First-principles data

formula	space group	system	theory	remark	result
ionizing collision of an electron with a free CHF2I molecule producing CHF2 + I⁺ + 2e	-	-	CCSD(T)//ωB97X-D3(BJ)	-	0 K thermochemical limit for the reaction 12.45 eV
amorphous HfO2 with 6.7 OH/nm²	-	reaction O-H* + HfCp(NMe2)3 → O-Hf(C5H5)(NMe2)2* + HNMe2 (HfCp(NMe2)3 = (cyclopentadienyl)tris(dimethylamido)hafnium) at a full inhibitor layer of aniline (bound by aniline + OH* → C6H6N* + H2O; 4.2 per nm²), lateral cell area: 1.19 nm²	r2SCAN+rVV10	a surface atom is drawn up, over an unknown barrier; an unconfirmed saddle; one patch of a glass that a learned potential made	H–N distance of the forming or breaking bond in the activated complex 1.03 Å; Hf–O distance of the forming or breaking bond in the activated complex 2.94 Å; O–H distance of the forming or breaking bond in the activated complex 1.97 Å; Hf–N distance of the forming or breaking bond in the activated complex 2.31 Å
Ni4B3	C2/c	r2SCAN-optimized geometry with lattice parameters b < a < c	HSE06 + Boltzmann transport with a constant relaxation time	the same calculation in r2SCAN missed its lab check on Hall coefficients for a constant mean free path; a component's sign depends on the scattering that is assumed	ordinary RH at 295 K (low-field limit, directional average, negative if electron-like) 0.472 ×10⁻¹⁰ m³/C
free-standing monolayer h-BN hosting C at one B site beside one missing N atom	-	-	rev-vdW-DF2	the conduction band edge is a weakly bound state; such values missed their lab check	double donor level (2+/+) below Ec 5.61 eV; donor level (+/0) below Ec 3.47 eV; acceptor level (0/-) below Ec 0.09 eV